{"formula": "In-Ga-Zn oxide (amorphous, 3:1:1 metal atomic ratio)", "case": "O atom (bonded to 1 In, 2 Ga and 1 Zn; 3.68 Å from the defect) at an O vacancy holding one H (charge -1; as H on metal; the missing O was bonded to 2 In and 1 Zn; nearest metals In at 1.6 Å, In at 2.1 Å, In at 2.2 Å, Zn at 2.6 Å and Zn at 3.1 Å)", "xc": "HSE06 on r2SCAN geometries", "remark": "such values missed their lab check; a learned potential made the glass; it may ionize in a larger cell; metals trap two of the electrons, and in HSE06 such forms are almost never as stable as charge +1", "¹⁷O C_Q [MHz]": -2.52}
{"formula": "amorphous oxide of In and Zn in the atomic ratio 1:1", "case": "O atom (bonded to 4 Zn; 3.73 Å from the defect) at interstitial H (charge +1; as a hydroxyl; nearest metals Zn at 2.2 Å, Zn at 2.4 Å, Zn at 2.5 Å, In at 2.6 Å and In at 2.7 Å)", "xc": "r²SCAN", "remark": "such values missed their lab check; a learned potential made the glass; includes a lasting rearrangement of the glass", "¹⁷O C_Q [MHz]": -2.36, "EFG tensor asymmetry": 0.74}
{"formula": "In-Ga-Zn oxide (amorphous, 2:1:1 metal atomic ratio)", "case": "O atom (bonded to 2 In and 1 Zn; to 2 In, 1 Ga and 1 Zn without the defect; 2.89 Å from the defect) at interstitial H (charge -1; as H on metal; nearest metals Zn at 1.6 Å, In at 2.1 Å, Ga at 2.7 Å, Zn at 2.8 Å and In at 3.2 Å)", "xc": "LAK on r2SCAN geometries", "remark": "such values missed their lab check; a learned potential made the glass; usually not the lowest form at this charge", "¹⁷O C_Q [MHz]": 2.39}
{"formula": "In-Ga-Zn oxide (amorphous, 4:2:3 metal atomic ratio)", "case": "O atom (bonded to 3 In; to 3 In and 1 Zn without the defect; 2.67 Å from the defect) at an O vacancy holding one H (charge -1; as H on metal; the missing O was bonded to 1 In, 1 Ga and 2 Zn; nearest metals Ga at 1.7 Å, Zn at 2.1 Å, In at 2.5 Å, Zn at 2.9 Å and Zn at 3.5 Å)", "xc": "LAK on r2SCAN geometries", "remark": "such values missed their lab check; a learned potential made the glass; it may ionize in a larger cell; metals trap two of the electrons, and in HSE06 such forms are almost never as stable as charge +1", "¹⁷O C_Q [MHz]": 4.32}
{"formula": "amorphous oxide of In and Ga in the atomic ratio 2:1", "case": "O atom (bonded to 4 In; 3.18 Å from the defect) at an O vacancy holding one H (charge -1; as H on metal; the missing O was bonded to 2 In and 1 Ga; nearest metals In at 1.4 Å, In at 1.9 Å, Ga at 2.2 Å, In at 3.4 Å and In at 3.4 Å)", "xc": "r²SCAN", "remark": "such values missed their lab check; a learned potential made the glass; metals trap two of the electrons, and in HSE06 such forms are almost never as stable as charge +1", "¹⁷O C_Q [MHz]": 1.84, "EFG tensor asymmetry": 0.53}
{"formula": "amorphous InGaZnO₄", "case": "O atom (bonded to 1 In, 1 Ga and 2 Zn; 3.02 Å from the defect) at an O vacancy (charge 0; the missing O was bonded to 1 Ga and 3 Zn; nearest metals Ga at 1.5 Å, Zn at 1.5 Å, Zn at 2.6 Å, Zn at 2.7 Å and Ga at 3.6 Å)", "xc": "HSE06 on r2SCAN geometries", "remark": "such values missed their lab check; a learned potential made the glass", "¹⁷O C_Q [MHz]": 3.42}
{"formula": "In-Ga-Zn oxide (amorphous, 4:1:1 metal atomic ratio)", "case": "O atom (bonded to 2 In, 1 Ga and 1 Zn; 3.25 Å from the defect) at interstitial H (charge +1; as a hydroxyl; nearest metals Ga at 2.4 Å, In at 2.6 Å, In at 2.6 Å, In at 2.9 Å and Ga at 3.2 Å)", "xc": "r²SCAN", "remark": "such values missed their lab check; a learned potential made the glass", "¹⁷O C_Q [MHz]": -2.10, "EFG tensor asymmetry": 0.56}
{"formula": "amorphous oxide of Ga and Zn in the atomic ratio 2:1", "case": "O atom (bonded to 1 Ga and 3 Zn; 3.97 Å from the defect) at interstitial H (charge -1; as a hydroxyl; nearest metals Zn at 2.4 Å, Zn at 2.5 Å, Zn at 2.6 Å, Zn at 2.8 Å and Ga at 2.8 Å)", "xc": "LAK on r2SCAN geometries", "remark": "such values missed their lab check; a learned potential made the glass; metals trap two of the electrons, and in HSE06 such forms are almost never as stable as charge +1; includes a lasting rearrangement of the glass", "¹⁷O C_Q [MHz]": 1.66}
{"formula": "In-Ga-Zn oxide (amorphous, 2:2:1 metal atomic ratio)", "case": "O atom (bonded to 2 In and 1 Ga; 3.74 Å from the defect) at interstitial H (charge -1; as H on metal; nearest metals In at 1.9 Å, In at 1.9 Å, Zn at 3.0 Å, Ga at 3.3 Å and In at 3.4 Å)", "xc": "r²SCAN", "remark": "such values missed their lab check; a learned potential made the glass; usually not the lowest form at this charge", "¹⁷O C_Q [MHz]": 3.99, "EFG tensor asymmetry": 0.74}
{"formula": "amorphous Ga₂O₃", "case": "O atom (bonded to 3 Ga; 2.69 Å from the defect) at interstitial H (charge -1; as a hydroxyl; nearest metals Ga at 2.4 Å, Ga at 2.7 Å, Ga at 2.8 Å, Ga at 2.9 Å and Ga at 3.1 Å)", "xc": "LAK on r2SCAN geometries", "remark": "such values missed their lab check; a learned potential made the glass; metals trap two of the electrons, and in HSE06 such forms are almost never as stable as charge +1", "¹⁷O C_Q [MHz]": 4.79}
{"formula": "amorphous oxide of In and Ga in the atomic ratio 1:2", "case": "O atom (bonded to 1 In and 2 Ga; 3.19 Å from the defect) at interstitial H (charge -1; as H on metal; nearest metals In at 1.8 Å, Ga at 2.1 Å, Ga at 3.1 Å, Ga at 3.4 Å and Ga at 3.7 Å)", "xc": "HSE06 on r2SCAN geometries", "remark": "such values missed their lab check; a learned potential made the glass; usually not the lowest form at this charge", "¹⁷O C_Q [MHz]": 5.70}
{"formula": "amorphous oxide of Ga and Zn in the atomic ratio 1:2", "case": "O atom (bonded to 4 Zn; 3.61 Å from the defect) at interstitial H (charge -1; as a hydroxyl; nearest metals Ga at 2.3 Å, Ga at 2.5 Å, Ga at 2.6 Å, Zn at 3.1 Å and Zn at 3.1 Å)", "xc": "LAK on r2SCAN geometries", "remark": "such values missed their lab check; a learned potential made the glass; metals trap two of the electrons, and in HSE06 such forms are almost never as stable as charge +1", "¹⁷O C_Q [MHz]": 4.77}